Calculated properties

We ran DFT-LDA on FeRh3Al2 in P4/mmm, tetragonal (remark: doubtful: it includes the strain energy of another functional's geometry) and found that its formation enthalpy is -0.70 eV per atom. When Cd3HgSTe3 in R3m is calculated with DFT (PBEsol), the formation enthalpy is -0.35 eV per atom. When K3MgZnBiO6 in C2, monoclinic is calculated with DFT (PBEsol), the formation enthalpy is -1.58 eV per atom. When MgSc3O in Pmmm, orthorhombic is calculated with rVV10 (remark: doubtful: it includes the strain energy of another functional's geometry), the formation enthalpy is -1.27 eV per atom. When InGa4Sb5 in Imm2 is calculated with DFT (PBEsol), the formation enthalpy is -0.11 eV per atom. When BaNb2F6 in P-31m is calculated with r2SCAN meta-GGA, the formation enthalpy is -3.06 eV per atom. We ran SevenNet-l3i5 (machine-learned potential) on Mo2NbIr in P42/mmc and found that its formation enthalpy is -0.32 eV per atom. When Nb3TiC4 in Cmmm, orthorhombic is calculated with r2SCAN meta-GGA, the formation enthalpy is -0.80 eV per atom. We ran SCAN+rVV10 on Mg4SnGeO8 in P3m1, trigonal and found that its formation enthalpy is -2.49 eV per atom. We ran DFT-LDA on K2ZnSiS4 in I-4, tetragonal (remark: doubtful: it includes the strain energy of another functional's geometry) and found that its formation enthalpy is -1.11 eV per atom. When Ta5Rh2 in I4/mmm is calculated with HSE06 hybrid DFT, the formation enthalpy is -0.34 eV per atom. We ran r2SCAN meta-GGA on La2GaSi2Ge in P-6m2, hexagonal and found that its formation enthalpy is -0.73 eV per atom.